Simulation summary

Calculations on B19 IrW (relaxed using the r2SCAN functional, b the shortest axis and c the longest) with LAK + Boltzmann transport with a constant mean free path (remark: the same calculation in r2SCAN missed its lab check) yield an apparent carrier density from the size of the mean Hall coefficient at 295 K of 4.52 ×10²² cm⁻³ and a Hall mobility at 295 K per nm of mean free path of 1.76 cm²/(V s).

With LAK + Boltzmann transport with a constant mean free path, we obtain for vasilite (Pd16S7) (DFT-r2SCAN optimised crystal structure) (remark: the same calculation in r2SCAN missed its lab check) an apparent carrier density from the size of the mean Hall coefficient at 295 K of 6.20 ×10²² cm⁻³ and a Hall mobility at 295 K per nm of mean free path of 0.363 cm²/(V s).

With HSE06 + Boltzmann transport with a constant mean free path, we obtain for Lu3Ge4 in Cmcm (r2SCAN structure, axes a < b < c) (remark: the same calculation in r2SCAN missed its lab check) an apparent carrier density from the size of the mean Hall coefficient at 295 K of 1.02 ×10²² cm⁻³ and a Hall mobility at 295 K per nm of mean free path of 2.28 cm²/(V s).

With PBEsol + Boltzmann transport with a constant mean free path, we obtain for copper phosphide (Cu3P) in P63cm, No. 185 (DFT-r2SCAN optimised crystal structure) (remark: the same calculation in r2SCAN missed its lab check) an apparent carrier density from the size of the mean Hall coefficient at 295 K of 0.139 ×10²² cm⁻³ and a Hall mobility at 295 K per nm of mean free path of 7.79 cm²/(V s).

With r2SCAN + Boltzmann transport with a constant mean free path, we obtain for hexagonal CaLi2 (DFT-r2SCAN optimised crystal structure) (remark: this method missed its lab check; the bands' parts of the mean Hall coefficient nearly cancel, so unequal scattering could change even its sign) an apparent carrier density from the size of the mean Hall coefficient at 295 K of 17.5 ×10²² cm⁻³ and a Hall mobility at 295 K per nm of mean free path of 0.263 cm²/(V s).

With HSE06 + Boltzmann transport with a constant mean free path, we obtain for niobium palladium silicide (NbPdSi) in Pnma, No. 62 (relaxed using the r2SCAN functional, b the shortest axis and c the longest) (remark: the same calculation in r2SCAN missed its lab check) an apparent carrier density from the size of the mean Hall coefficient at 295 K of 1.86 ×10²² cm⁻³ and a Hall mobility at 295 K per nm of mean free path of 1.76 cm²/(V s).

Calculations on PdBi in P21/c (r2SCAN structure, axes a < c < b) with r2SCAN+SOC + Boltzmann transport with a constant mean free path (remark: the same calculation in r2SCAN missed its lab check) yield an apparent carrier density from the size of the mean Hall coefficient at 295 K of 4.81 ×10²² cm⁻³ and a Hall mobility at 295 K per nm of mean free path of 0.776 cm²/(V s).

With HSE06 + Boltzmann transport with a constant mean free path, we obtain for sodium gold germanide (NaAuGe) in Imm2, No. 44 (relaxed using the r2SCAN functional, a the shortest axis and c the longest) (remark: the same calculation in r2SCAN missed its lab check; so anisotropic that a polycrystal's value can lie far from the mean) an apparent carrier density from the size of the mean Hall coefficient at 295 K of 2.15 ×10²² cm⁻³ and a Hall mobility at 295 K per nm of mean free path of 1.51 cm²/(V s).